First-principles data

Formula; Functional; Remark; Result
R-3m NaScO2(0001) on P-3m1 MgCl2(0001); r2SCAN+rVV10; -; "work of separation 0.200 J/m²; shortest interatomic distance across the interface 2.88 Å; interface dipole -0.184 eV"
tetragonal Sr3Ti2O7(001) with a trigonal Ta2C(0001) overlayer; r2SCAN+rVV10; this method failed a lab check: work of separation; work of separation 1.36 J/m²
P-3m1 AgScSe2(10-10) on P63/mmc MoSe2(0001); r2SCAN+rVV10; -; "work of separation 0.256 J/m²; shortest interatomic distance across the interface 3.40 Å; interface dipole 0.0354 eV"
hexagonal MnSb(10-10) with a face-centered cubic Pt(100) overlayer; r2SCAN+rVV10; -; "work of separation 3.20 J/m²; shortest interatomic distance across the interface 2.54 Å; junction contact potential 1.15 eV"
anti-ThCr2Si2-type Gd2BiO2(001) with a hexagonal Zr(0001) overlayer; r2SCAN+rVV10; -; "work of separation 3.07 J/m²; shortest interatomic distance across the interface 2.87 Å; junction contact potential -0.316 eV"
Mo(110) on a Ta-terminated tungsten carbide-structured TaN(10−12) substrate; r2SCAN+rVV10; -; "work of separation 4.57 J/m²; work of adhesion (capped at twice the metal surface energy) 4.57 J/m²; wetting angle 69.2 degrees; interlayer distance at the interface 2.08 Å"
Pm-3m TaIr3(111) on I4/mcm CuAl2(110); r2SCAN+rVV10; -; "work of separation 4.74 J/m²; shortest interatomic distance across the interface 2.48 Å; junction contact potential 0.859 eV"
hexagonal ZrB2(0001) with a cubic SrPd2(111) overlayer; r2SCAN+rVV10; -; "work of separation 3.65 J/m²; shortest interatomic distance across the interface 2.35 Å; junction contact potential -3.24 eV"
trigonal AgScSe2(10-10) with a CrSi2-type NbGe2(10-10) overlayer; r2SCAN+rVV10; this method failed a lab check: work of separation; work of separation 1.40 J/m²
P4/nmm ZrSiS(001) on Fd-3m LiGa(100); r2SCAN+rVV10; -; "work of separation 0.650 J/m²; shortest interatomic distance across the interface 2.32 Å; junction contact potential 1.03 eV"
Pm-3m PdCu3(111) on Fm-3m InTe(111); r2SCAN+rVV10; -; "work of separation 1.84 J/m²; shortest interatomic distance across the interface 2.64 Å; junction contact potential 0.876 eV"
B1 LiF(100) with a tetragonal Sn(110) overlayer; r2SCAN+rVV10; this method failed a lab check: work of separation; work of separation 0.229 J/m²
hexagonal MoP(0001) with a cubic NiAl(110) overlayer; r2SCAN+rVV10; -; "work of separation 4.30 J/m²; shortest interatomic distance across the interface 2.44 Å; junction contact potential 0.625 eV"
P-43m Cu3NbSe4(110) on Pm-3m SrTiO3(110), fit 2; r2SCAN+rVV10; -; "work of separation 0.832 J/m²; shortest interatomic distance across the interface 1.90 Å; interface dipole 0.257 eV"
face-centered cubic Au(111) with a tetragonal Cr5B3(001) overlayer, coincidence cell 3; r2SCAN+rVV10; -; "work of separation 3.73 J/m²; shortest interatomic distance across the interface 2.55 Å; junction contact potential -0.703 eV"
tetragonal Cu2ZnSiTe4(001) with an orthorhombic FeSe2(101) overlayer; r2SCAN+rVV10; -; "work of separation 0.788 J/m²; shortest interatomic distance across the interface 2.34 Å; interface dipole 0.449 eV"
Pnma CoB(210) on I41/amd Sn(100); r2SCAN+rVV10; -; "work of separation 1.94 J/m²; shortest interatomic distance across the interface 2.40 Å; junction contact potential 1.36 eV"
P63/mmc Dy(0001) on P4/mbm V3B2(110), fit 3; r2SCAN+rVV10; -; "work of separation 4.23 J/m²; shortest interatomic distance across the interface 2.54 Å; junction contact potential -1.92 eV"
tetragonal CaO2(001) with a monoclinic TaAs2(20-1) overlayer; r2SCAN+rVV10; this method failed a lab check: work of separation; work of separation 1.20 J/m²
cubic CdSe(110) with a tetragonal GeO2(110) overlayer; r2SCAN+rVV10; -; "work of separation 0.926 J/m²; shortest interatomic distance across the interface 2.24 Å; interface dipole 1.13 eV"
inverse perovskite K3AuO(110) with a hexagonal VP(10-10) overlayer; r2SCAN+rVV10; this method failed a lab check: work of separation; work of separation 0.454 J/m²
body-centered cubic Ta(110) with a monoclinic Ir4Si5(001) overlayer; r2SCAN+rVV10; -; "work of separation 4.40 J/m²; shortest interatomic distance across the interface 2.48 Å; junction contact potential 0.0876 eV"
I-42d MgGeAs2(001) on Pm-3m BaSnO3(100); r2SCAN+rVV10; -; "work of separation 2.09 J/m²; shortest interatomic distance across the interface 2.05 Å; interface dipole 1.28 eV"
cubic TaN(100) with an orthorhombic CoB(001) overlayer; r2SCAN+rVV10; -; "work of separation 3.66 J/m²; shortest interatomic distance across the interface 1.90 Å; junction contact potential 1.87 eV"